Computed values

At the r2SCAN level, Ba2Nb2O7 (Cmcm) shows a heat of formation of -3.17 eV atom⁻¹.
At the r2SCAN level, monoclinic BaSb2Se4 (P2_1/c, no. 14) shows a heat of formation of -0.94 eV atom⁻¹.
At the revTPSS level, La2PtZn (P21/m) shows a heat of formation of -0.63 eV atom⁻¹.
At the r2SCAN+rVV10 level, monoclinic SnPtSc2 (P2_1/m, no. 11) shows a heat of formation of -1.05 eV atom⁻¹.
At the r2SCAN+rVV10 level, Sn5Se7 (C2/m) shows a heat of formation of -0.43 eV atom⁻¹.
At the r2SCAN+rVV10 level, Rb2LiNbS4 (P-1) shows a heat of formation of -1.44 eV atom⁻¹.
According to r2SCAN, cubic Zr4MnCa3F24 (Pm-3m, no. 221) has a heat of formation of -3.99 eV atom⁻¹.
At the r2SCAN level, tetragonal AlMg2CuSe4 (I-42m, no. 121) shows a heat of formation of -1.09 eV atom⁻¹.
According to r2SCAN, rhombohedral Be15Ni2Ti2 (R-3m, no. 166) has a heat of formation of -0.26 eV atom⁻¹.
According to r2SCAN, Zr2Mn3Ni (P63/mmc) has a heat of formation of -0.24 eV atom⁻¹.
According to r2SCAN, orthorhombic IrLa2B10 (Pbam, no. 55) has a heat of formation of -0.68 eV atom⁻¹.
According to r2SCAN, triclinic Ti5Mn3Y3Ca5O24 (P1, no. 1) has a heat of formation of -3.27 eV atom⁻¹.